With DFT-r2SCAN, we obtain for YCuS2 (space group Pnma, No. 62) a formation energy from the elements of -1.60 eV atom⁻¹. With DFT-r2SCAN, we obtain for a chemically disordered alloy of BaIrxRh1−xIn2 (x = 0.25) (space group Cmcm, No. 63) a formation energy from the elements of -0.57 eV atom⁻¹. With r²SCAN+rVV10, we obtain for a chemically disordered alloy of AgIn(Te1−xSex)2 (x = 0.9) (space group I-42d, No. 122) a formation energy from the elements of -0.48 eV atom⁻¹. Calculations on Cd3BeO4 (space group Pmn21, No. 31) with DFT-r2SCAN yield a formation energy from the elements of -1.58 eV atom⁻¹. Calculations on a chemically disordered alloy of Sn(S1−xOx)2 (x = 0.064) (space group P-3m1, No. 164) with r²SCAN+rVV10 yield a formation energy from the elements of -0.58 eV atom⁻¹. Calculations on Dy6Mn23 (space group Fm-3m, No. 225) with DFT-r2SCAN yield a formation energy from the elements of -0.11 eV atom⁻¹. With r²SCAN+U, we obtain for CaFe3Ti4O12 (space group Im-3, No. 204) a formation energy from the elements of -2.78 eV atom⁻¹. With r²SCAN+rVV10, we obtain for a chemically disordered alloy of (AsxNi1−x)2Se3 (x = 0.625) (space group P21/c, No. 14) (remark: The cell didn't keep the structure that is given, since its atoms moved up to 1.1 Å from their sites and it was strained by 7%, so its values are those of a distorted form) a formation energy from the elements of -0.07 eV atom⁻¹. Calculations on a random alloy of SiGeON2 (space group Cmc21) with DFT-r2SCAN yield a formation energy from the elements of -1.23 eV atom⁻¹. Calculations on a chemically disordered alloy of MoxSi1−xTe2 (x = 0.933) (space group P63/mmc, No. 194) with r²SCAN+rVV10 yield a formation energy from the elements of -0.24 eV atom⁻¹. Calculations on a chemically disordered alloy of LaVxCr1−xO3 (x = 0.75) (space group Pnma, No. 62) with r²SCAN+U yield a formation energy from the elements of -3.25 eV atom⁻¹. With DFT-r2SCAN, we obtain for a chemically disordered alloy of Cu1−xAux (x = 0.746) (space group Fm-3m, No. 225) a formation energy from the elements of -0.01 eV atom⁻¹. With DFT-r2SCAN, we obtain for a random alloy of Mo0.75Cr2.25Ge (space group Pm-3n) a formation energy from the elements of 0.02 eV atom⁻¹. Calculations on a chemically disordered alloy of SrxY1−xPtSn (x = 0.75) (space group Pnma, No. 62) with DFT-r2SCAN yield a formation energy from the elements of -0.98 eV atom⁻¹. With r²SCAN+rVV10, we obtain for a random alloy of TiTe0.485S1.515 (space group P-3m1) a formation energy from the elements of -1.34 eV atom⁻¹. With DFT-r2SCAN, we obtain for CsBiF6 (space group R-3, No. 148) a formation energy from the elements of -2.41 eV atom⁻¹. Calculations on a chemically disordered alloy of GaN1−xSbx (x = 0.062) (space group P63mc, No. 186) with DFT-r2SCAN yield a formation energy from the elements of -0.47 eV atom⁻¹. Calculations on Gd2SiO5 (space group C2/c, No. 15) with DFT-r2SCAN yield a formation energy from the elements of -3.57 eV atom⁻¹. Calculations on Sn2IBr3 (space group C2/m, No. 12) with r²SCAN+rVV10 yield a formation energy from the elements of -0.73 eV atom⁻¹. Calculations on ZrFeSi (space group Pnma, No. 62) with DFT-r2SCAN yield a formation energy from the elements of -0.70 eV atom⁻¹. With r²SCAN+U, we obtain for rutile MoO2 (space group P42/mnm) a formation energy from the elements of -2.05 eV atom⁻¹. When MoO2 (P42/mnm) is measured, the formation enthalpy is -1.879 eV/atom (tetragonal, TiO2 type, 298 K). Calculations on a chemically disordered alloy of CdxZn1−xTe (x = 0.114) (space group F-43m, No. 216) with r²SCAN+rVV10 yield a formation energy from the elements of -0.53 eV atom⁻¹. Calculations on a chemically disordered alloy of CoxIr1−xAl (x = 0.733) (space group Pm-3m, No. 221) with DFT-r2SCAN yield a formation energy from the elements of -0.67 eV atom⁻¹. Calculations on a random alloy of Ru0.5Mn0.5Si (space group P213) with DFT-r2SCAN yield a formation energy from the elements of -0.50 eV atom⁻¹. With r²SCAN+rVV10, we obtain for a random alloy of Cd0.886Mg0.114Se (space group F-43m) a formation energy from the elements of -0.81 eV atom⁻¹. With DFT-r2SCAN, we obtain for monoclinic Gd2O3 (space group C2/m, No. 12) a formation energy from the elements of -3.70 eV atom⁻¹. In the lab, Gd2O3 (C2/m) shows a formation enthalpy of -1819.6 kJ/mol (monoclinic, 298 K). Calculations on a chemically disordered alloy of Ti1−xHfx (x = 0.25) (space group P63/mmc, No. 194) with DFT-r2SCAN yield a formation energy from the elements of 0.04 eV atom⁻¹. Calculations on a chemically disordered alloy of CaxSr1−xSnO3 (x = 0.875) (space group Pnma, No. 62) with DFT-r2SCAN yield a formation energy from the elements of -2.49 eV atom⁻¹. With r²SCAN+rVV10, we obtain for PuS2Br2 (space group C2/m, No. 12) a formation energy from the elements of -1.38 eV atom⁻¹. Calculations on a chemically disordered alloy of GaxV1−xN (x = 0.875) (space group P63mc, No. 186) with DFT-r2SCAN yield a formation energy from the elements of -0.66 eV atom⁻¹. Calculations on Cu9Ga4 (space group P-43m) with DFT-r2SCAN yield a formation energy from the elements of -0.12 eV atom⁻¹. With r²SCAN+rVV10, we obtain for AuSBr (space group P21/c, No. 14) a formation energy from the elements of -0.12 eV atom⁻¹.